- O/Cr/V/Cr(110) at +3% strain: the mean of r2SCAN and BEEF-vdW O adsorption energy (θ = 1/2 → 1 ML) -2.92 eV, energy change ΔE for reversing the order of the top two layers beneath an oxygen adlayer -0.27 eV/atom